Computed values

At the r2SCAN+rVV10 level, the reaction Al(CH3)3(g) → Al(CH3)2* + CH3* (dissociative adsorption; Al(CH3)2 goes to the N atom and CH3 to the In atom) at two bonded surface atoms (bare In and bare N) on clean InN(11-20) surface (surface supercell of 1.40 nm²) (remark: the saddle covers only part of the step; the saddle may be that of another motion) shows a R(Al-N) in the transition-state geometry, new bond of 1.90 Å, a R(C-In) in the transition-state geometry, new bond of 2.70 Å, a d(Al–C) at the TS (bond cleaved) of 2.05 Å and a lower limit of the transition-state imaginary frequency of 44 1/cm.